DFT results

## Hf2TlC MAX phase
r2SCAN results
bulk modulus: 138 GPa